At the a learned potential, on a structure that the potential relaxed and DFT didn't level, trigonal Hf₂CdB₃ (P3̄m1) shows a volume of the MLFF-optimized structure without DFT optimization of 12.71 A^3/atom, an E_f (MLIP energy and geometry, not DFT-relaxed) of -0.817 eV atom⁻¹ and a machine-learned force field energy above the hull of competing phases (MLFF-optimised geometry, not optimised by DFT) of 8 meV/atom. At the r2SCAN+rVV10 level, monoclinic CuPtS₂ (C2/m) shows an average volume per atom of 17.4 A^3/atom. According to a learned potential, on a structure that the potential relaxed and DFT didn't, cubic Rh₃B₇O₁₃Br (F4̄3c) has a volume of the MLFF-optimized structure without DFT optimization of 9.11 A^3/atom, an E_f (MLIP energy and geometry, not DFT-relaxed) of -2.099 eV atom⁻¹ and a machine-learned force field energy above the hull of competing phases (MLFF-optimised geometry, not optimised by DFT) of 54 meV/atom. At the r²SCAN level, the (202̄1) surface of hexagonal V₂P (divanadium phosphide) (P6̄2m) shows an electron work function of 4.15 eV. At the r²SCAN level, orthorhombic Cr₂Ga₃Si (Aem2) shows a volumetric mass density of 6.27 g/cm3, a formation energy with respect to competing phases of 78 meV/atom, a cohesive energy per atom of 3.43 eV atom⁻¹ and a Fermi-level density of states of 0.35 per eV per atom. According to r²SCAN, monoclinic DyVO₄ (dysprosium orthovanadate) (P2₁/c) has an enthalpy of formation of -3.24 eV atom⁻¹. According to r²SCAN, Ag3(HSeO4)(SeO4) (P1) has a shear modulus G of 8 GPa and a Young's modulus of 22 GPa. At the r2SCAN+rVV10 level, triclinic Cu₃Nb₂N₃S (P1) (NSP calculation) shows an enthalpy of formation of -0.61 eV atom⁻¹. At the r²SCAN level, SrLaAl (P63/mmc) shows an average volume per atom of 33.5 A^3/atom. According to r2SCAN+rVV10, monoclinic Hf₂CO₄ (C2/m) (NSP calculation) has an enthalpy of formation of -3.11 eV atom⁻¹. At the r2SCAN+U level, tetragonal RaCu₂O₃ (I4₁/amd) shows a spin-spiral energy gain over the lowest collinear state of 1.3 meV per magnetic atom, a turn angle per unit length of the magnetic spiral of 335 ° per nm, a spin-spiral period length 2π/q of 11 angstrom and an angular deviation δθ from collinearity for the nearest twisted spin pair in the magnetic spiral of 69 deg. At the r²SCAN level, orthorhombic NbGe₆ (Cmcm) shows a volumetric mass density of 6.22 g/cm3, a formation energy with respect to competing phases of 196 meV/atom, a cohesive energy per atom of 4.19 eV atom⁻¹ and a Fermi-level density of states of 0.35 per eV per atom.